Simulation summary

[SevenNet-0 (machine-learned potential)] cubic CsRbSnI6 [#216], Fe substitutional on Sn (Fe_Sn), 1 in 4: energy of substitution = 1.41 eV
[r²SCAN+SOC] cubic NbRhCuIn [#216], Hf substitutional on Nb (Hf_Nb), 1 in 8: energy of substitution = -0.83 eV
[TPSS] NbMoCr4 [F-43m], W substituting for Mo, 1 in 4 (remark: doubtful: it includes the strain energy of another functional's geometry): energy of substitution = -0.14 eV
[MACE-MPA-0 (machine-learned potential)] MnPS3 [C2/m], Co substituting for Mn, 1 in 6 (remark: doubtful: it includes the strain energy of another functional's geometry): energy of substitution = 1.15 eV
[hybrid DFT (HSE06)] orthorhombic SrSnO3 [#74], K substitutional on Sr (K_Sr), 1 in 6 (remark: doubtful: it includes the strain energy of another functional's geometry): energy of substitution = 5.74 eV
[DFT (r2SCAN)] KSe [#189], rubidium substituting for potassium (site 1 of 2), substitution level 1/18: energy of substitution = 0.08 eV
[vdW-DF] cubic spinel CuRh2O4, S substitutional on O (S_O), 1 in 16 (remark: doubtful: it includes the strain energy of another functional's geometry): energy of substitution = 1.27 eV
[r²SCAN+rVV10] In5P3S3 [Pm], Zn substituting for In (next to 1 P and 3 S), 1 in 15 (remark: doubtful: it includes the strain energy of another functional's geometry): energy of substitution = 0.87 eV
[DFT-PBEsol] In2GaAs2Sb [P1], Zn substituting for Ga (next to 3 As and 1 Sb), 1 in 6: energy of substitution = 0.42 eV
[MS-PBEl] tetragonal MgNi2P2 [#139], Fe substitutional on Ni (Fe_Ni), 1 in 10 (remark: doubtful: it includes the strain energy of another functional's geometry): energy of substitution = 0.22 eV
[DFT (r2SCAN)] monoclinic CaPtAl4 [#11], Zn substitutional on Al (Zn_Al) (4-fold site), 1 in 16: energy of substitution = 0.57 eV
[DFT (r2SCAN)] monoclinic Hg3STe2 [#5], Sb substitutional on Te (Sb_Te), 1 in 8: energy of substitution = 1.01 eV
[PET-OMat-S (machine-learned potential)] beta-Cr2N, Ti substitutional on Cr (Ti_Cr), 1 in 18: energy of substitution = -1.46 eV
[DFT-PBEsol] rhombohedral V2CS [#166], Se substitutional on S (Se_S), 1 in 7: energy of substitution = 0.78 eV
[DFT (r2SCAN)] Mg2Ga9Al [P4/mmm], Si substituting for Ga (site 1 of 4), 1 in 18: energy of substitution = 0.77 eV
[DFT (LDA)] trigonal Pt2SSeTe2 [#164], Br substitutional on S (Br_S), 1 in 6 (remark: doubtful: it includes the strain energy of another functional's geometry): energy of substitution = 0.44 eV
[hybrid DFT (HSE06)] tetragonal Au5Ag4 [#139], Hg substitutional on Au (Hg_Au) (next to 4 Ag and 8 Au), 1 in 15 (remark: doubtful: it includes the strain energy of another functional's geometry): energy of substitution = 0.17 eV
[DFT-PBEsol] tetragonal Hf2Ge [#140], Y substitutional on Hf (Y_Hf), 1 in 16: energy of substitution = 0.64 eV
[optB88-vdW] 6H-BaFeO3, Cd substitutional on Fe (Cd_Fe) (site 2 of 2), 1 in 6 (remark: doubtful: it includes the strain energy of another functional's geometry): energy of substitution = 2.89 eV
[DFT (r2SCAN)] Ba5Sb4 [P21/c], Pb substituting for Sb (7-fold site), 1 in 16: energy of substitution = 1.92 eV
[SevenNet-0 (machine-learned potential)] cubic Li3SrNb4O12 [#204], N substitutional on O (N_O), 1 in 24: energy of substitution = 2.96 eV
[SevenNet-0 (machine-learned potential)] zinc-blende CdS [F-43m], Ca substituting for Cd, 1 in 16: energy of substitution = -2.48 eV
[MACE-MPA-0 (machine-learned potential)] trigonal Hf3Zr3C4N2 [#164], S substitutional on N (S_N), 1 in 6: energy of substitution = 1.06 eV
[BEEF-vdW] trigonal Fe2Ni7 [#162], Pd substitutional on Ni (Pd_Ni) (next to 6 Fe and 6 Ni), 1 in 21 (remark: doubtful: it includes the strain energy of another functional's geometry): energy of substitution = 0.33 eV
[MACE-MPA-0+D3(BJ) (machine-learned potential)] orthorhombic LaAuSTe [#57], As substitutional on S (As_S), 1 in 8: energy of substitution = 1.75 eV
[DFT-PBEsol] InAl3As2Sb2 [P3m1], Sn substituting for As (next to 4 Al), 1 in 8: energy of substitution = 1.37 eV
[BEEF-vdW] Cu3Nb2O8 [P-1], B substituting for Cu (site 1 of 2), 1 in 6 (remark: not the ground state; doubtful: it includes the strain energy of another functional's geometry): energy of substitution = -3.63 eV
[DFT (r2SCAN)] monoclinic LiSr2SiO4F [#11], Na substitutional on Li (Na_Li), 1 in 4: energy of substitution = 0.80 eV
[DFT-PBEsol] Mg3TiRh4 [P4/mmm], Au substituting for Rh, 1 in 16: energy of substitution = -0.22 eV
[optB88-vdW] 3R graphite (C), substitutional Se (Se_C), 1 in 50 (remark: doubtful: it includes the strain energy of another functional's geometry): energy of substitution = 5.62 eV
[DFT (r2SCAN)] Zr2AgIn [P4/mmm], Pd substituting for Ag, 1 in 8: energy of substitution = -1.12 eV
[rev-vdW-DF2] monoclinic Sc4In2AlN7 [#12], Ti substitutional on Sc (Ti_Sc) (site 2 of 2), 1 in 8 (remark: doubtful: it includes the strain energy of another functional's geometry): energy of substitution = 0.97 eV